Simulation summary

When orthorhombic YRe2SiC (Cmcm, No. 63) (+1.5% uniaxial strain parallel to [001]) is calculated with SevenNet-0 (machine-learned potential), the V/N is 15.8 A^3/atom.

When tetragonal Ge4SnSeTe4 (P4mm, No. 99) is calculated with MACE-MPA-0 (machine-learned potential) (remark: doubtful: it includes the strain energy of another functional's geometry), the enthalpy of formation is 0.04 eV per atom.